Calculated properties

| formula | symmetry | case | theory | remark | formation enthalpy [eV] |
|---|---|---|---|---|---|
| SnSi7 | Pmm2 | neutral Si vacancy (site 3 of 5), 32-atom cell, Si-rich | PBEsol | doubtful: it includes the strain energy of another functional's geometry | 3.73 |